{"compound": "Zr2AlN", "space_group": "P63/mmc, no. 194", "system": "-2% biaxial strain in the (0001) plane", "method": "PET-MAD-S 1.6 (machine-learned potential)", "V/N [A^3/atom]": 16.0}
{"compound": "titanium orthosilicate", "space_group": "I41md, no. 109", "method": "vdW-DF2", "reciprocal of the direction-averaged inverse hole effective mass [mₑ]": 1.609}
{"compound": "Ge4SSe3", "space_group": "P4/mmm, no. 123", "method": "revTPSS", "E_form [eV/atom]": -0.24}
{"compound": "Ba2ZrPbO6", "space_group": "P4/mmm", "system": "+1% biaxial strain in the (110) plane", "method": "DFT-PBEsol", "conduction-band effective mass [mₑ]": 0.28}
{"compound": "W3Mo5N8", "space_group": "Cm", "system": "+1% uniaxial strain along [001]", "method": "DFT-PBE", "maximum first-shell Mo–neighbour separation r_max [angstrom]": 2.275, "average Poisson strain [%]": -0.334}
{"compound": "K2TaNbO6", "space_group": "P4/mmm, no. 123", "method": "DFT-PBE", "minimum optical phonon frequency ω_min at the Γ point (imaginary modes negative) [cm⁻¹]": -203.8}
{"compound": "Mn3CuAs2", "space_group": "P4mm, no. 99", "system": "+2.4% uniaxial strain along [110]", "method": "DFT (LDA)", "electronic density of states near the Fermi level (within about 0.2 eV) [states/eV per atom]": 0.674, "near-EF spin polarization [%]": -32.09, "highest spin moment of any atom [Bohr magnetons]": 3.432}
{"compound": "MgZnAsF", "space_group": "P-6m2, no. 187", "method": "DFT-PBE", "V/N [A^3/atom]": 19.4}